DFT results

r2SCAN meta-GGA predicts that interstitial H near the interface of SiO2 with the polar 4H-SiC faces, (0001) and (000-1) (7.0 Å into the 4H-SiC from interface 2, the C face, (000-1), of 4H-SiC against SiO2, bonded to 1 C + 1 Si at charge +1, bonded to 4 Si at charge -1) (remark: one site in one model; shallow levels aren't counted) has a stable charge with the Fermi level at the VBM of 4H-SiC of 1 e and a stable charge with the Fermi level at the CBM of 4H-SiC of -1 e.